DFT results

formula  symmetry  system  functional  remark  reduction of the lattice thermal conductivity at 300 K [%]  added thermal resistivity at 300 K [m K/kW]
3C-SiC  F-43m  Au on C's site, charge +1, no free-carrier scattering, 1e20 defects/cm³  r²SCAN + T-matrix and Boltzmann transport  this method missed its lab check on dopants that give free carriers; the defect's scattering is probably a little low; rough, as its electronic state depends on the k-points  72  5.0